| Formula | Space group | System | Method | Remark | 589 nm extinction coefficient |
|---|---|---|---|---|---|
| Sn$_2$Ni$_3$Cu$_3$ | P-6m2 | superlattice period 1 + 1 | PBEsol | doubtful: two programs disagree under PBEsol | 3.058 |